First-principles data

r2SCAN predicts that an In atom (bonded to 6 O; 3.11 Å from the defect) at interstitial H (charge +1; as a hydroxyl; nearest metals In at 2.4 Å, In at 2.6 Å, Zn at 2.8 Å, In at 2.8 Å and In at 2.8 Å) in amorphous In-Zn mixed oxide with a molar In-to-Zn ratio of 5:1 (remark: such values missed their lab check, which had only other elements; a learned potential made the glass) has an indium-115 quadrupolar coupling C_Q of -180 MHz and an EFG tensor asymmetry of 0.45. BEEF-vdW on rev-vdW-DF2 geometries predicts that an ordered monolayer of the alcohol C8H18O (R-OH → RO* + ½ H2, R = octyl) on pristine (111) facet of Ag (3.97 molecules per nm², 2 per cell) (remark: not checked against measurements) has an energy change per molecule on reaction of the gas with the uncoated surface (negative if energy is released) of 0.02 eV and a work function of the unfunctionalized surface of 4.64 eV. ωB97M-V without VV10//ωB97X-D3(BJ) gives gaseous NbCl5(NHMe2) (name: pentachloro(dimethylamine)niobium) (remark: not checked against measurements) an average static electronic dipole polarizability of 23.2 Å^3. LAK on r2SCAN geometries gives an O atom (bonded to 4 Zn; 2.23 Å from the defect) at an O vacancy holding two H (charge +2; as one H on metal and a hydroxyl; the missing O was bonded to 4 Zn; nearest metals Zn at 1.9 Å, Zn at 1.9 Å, Zn at 2.3 Å, Zn at 2.9 Å and Zn at 3.1 Å) in amorphous Ga-Zn oxide (Ga:Zn = 1:5) (remark: such values missed their lab check; a learned potential made the glass) a ¹⁷O NMR quadrupolar coupling parameter C_Q of -2.59 MHz. r2SCAN+rVV10 on rev-vdW-DF2 geometries predicts that an ordered monolayer of the thiol C6H5F9S (R-SH → RS* + H*, R = 1H,1H,2H,2H-perfluorohexyl, H* on a surface anion) on bare GaN(10-10) (2.43 molecules per nm², 2 per cell) (remark: this kind of calculation missed its lab check; such changes were mostly too negative) has a work function change upon coating (vacuum level shift, no band bending) of 0.00 eV. r2SCAN+rVV10 predicts that one C atom on free-standing monolayer 1H-MoS2 with two S vacancies, one in each face and as close as they can be (remark: r2SCAN+rVV10 missed the one such barrier measured; only between two bound sites, not for getting free) has a ΔE‡ for passage through the sheet (from the landing site) of 0.45 eV. PBEsol predicts that perovskite BaZrO3 with 4 Sn for Zr in 8 formula units (one quasi-random cell, stress-free, space group P2/m, pseudocubic axes a ≤ b ≤ c) (remark: the same calculation in PBEsol on the r2SCAN+rVV10 structure missed its lab check; its symmetry isn't settled) has a high-frequency dielectric constant along a of 4.77, a bb component of the electronic dielectric tensor of 4.77 and a c-axis electronic dielectric constant of 4.77. HSE06 gives P on O's site in β-Ga2O3 [C2/m] (on the O site with 3 Ga neighbours at a mean 1.91 Å, net spin 0 μB at charge +1 and 1 μB at charge 0, in a metastable form at charge +1) (remark: a lower electronic state was found; one charge is never the lowest (negative U); such energies were too low in their lab check) a vertical electron photoionization energy of the defect in charge state 0 of 3.38 eV. RPBE gives diffusion of the pair of substitutional Ti and a vacancy on Al sites along the Σ5 (310)[001] symmetric tilt grain boundary in CsCl-type RhAl (remark: not checked against measurements) an E_m along [001] of 1.70 eV, an E_m along [1-30] of 3.41 eV, a lowest-direction migration energy relative to bulk of -0.92 eV and a migration barrier in the easiest direction minus the bulk's, plus the segregation energy of -1.62 eV. PBEsol predicts that the band of the symmetric N-C stretch of CH3 bonded to N (3 modes per cell) at the reacting site after the step La-O-H* + Hf(NMe2)4 → La-O-Hf(NMe2)3* + HNMe2 (earlier: LaCp3 binds at O-H and loses Cp as CpH, then H2O replaces the grafted group's Cp with OH, releasing CpH (twice)) on (101)-oriented alpha-cristobalite SiO2 with 4.9 Q3 Si-OH surface sites per nm² (1.6 nm² cell) (remark: not checked against measurements; another conformer than in r2SCAN+rVV10; other bonds also changed, which the equation doesn't show; the product may have lower forms) has an IR intensity per cell with the field normal to the surface of 46 km/mol. DD-PBE0 on HSE06 geometries predicts that interstitial Ir in alpha-Al2O3 [R-3c] (charge +2, spin 1/2, about Ci symmetry, nucleus: Al with 6 O at 1.82 to 2.08 Å, 2.87 Å from the atom with the most spin, mean of 2 alike) has a ²⁷Al quadrupolar coupling constant of -2.43 MHz and a spin-up minus spin-down electron count in the atom's Voronoi cell of -0.002 electrons. r2SCAN+rVV10 gives the reaction Ge-Ge + NH3 → Ge-NH2 + H-Ge of one molecule with one Ge-Ge bond in amorphous GeSe (at one 2.5 Å bond picked for a low transition state, with the attacked Ge bonded to 4 Ge, and the leaving Ge to 3 Se and 1 Ge at angles of 92°, 93° and 148° to the bond) (remark: not checked against measurements; a learned potential made the glass) an insertion energy of the intact molecule from the gas phase to a site beside the bond in the empty glass of 0.48 eV. RPBE//rev-vdW-DF2 gives the reaction O2* → 2 O* on Rh(211) precovered with 1.7 (Cp) per nm² (1.78 nm² cell) (remark: the search may have missed a lower arrangement of the layer) a reverse barrier height, E_b,rev, from products at infinite separation on the surface of 2.59 eV. HISS gives O interstitial near the a-Al2O3/β-Ga2O3(-201) interface (0.7 Å into the β-Ga2O3 from interface 1, bonded to 1 Al + 1 Ga + 1 O at charge +1, bonded to 3 Al at charge -2) (remark: one site in one model; shallow levels aren't counted; the defect moves or rebonds away from this site; its depth differs with its charge) a most stable charge state q with Fermi level at the valence-band maximum of β-Ga2O3 of 1 e and a favoured charge state q at E_F = E_CBM of β-Ga2O3 of -2 e. r2SCAN predicts that the Si(Hf)-Al(Si) complex in zircon-type hafnium orthosilicate (charge -1) (remark: such values missed their lab check, which had only other elements) has a Hf 4f binding energy shift relative to defect-free bulk in the initial-state approximation (single atom 2.6 Å from the defect centre) of -0.30 eV and a Hf 4f binding energy shift relative to defect-free bulk in the initial-state approximation (single atom 4.3 Å from the defect centre) of -0.50 eV. harmonic transition-state theory on RPBE//rev-vdW-DF2 predicts that the reaction AlH3(N(CH3)3)* → AlH2(N(CH3)3)* + H* on Al/Ir-terminated IrAl(110) precovered with 3.9 Al per nm² (1.02 nm² cell) (remark: the surface itself rearranges; the barrier may be far too high, as the path may not begin at the reactant's lowest pose; the saddle has no imaginary mode on a rigid slab; an earlier saddle may be higher; may be too fast, as any rise to the separated fragments isn't counted) has a log10 of the forward rate constant in s⁻¹ at 200 °C of 13.0, a log10 of the forward rate constant in s⁻¹ at 300 °C of 13.1 and a log10 of the forward rate constant in s⁻¹ at 400 °C of 13.1.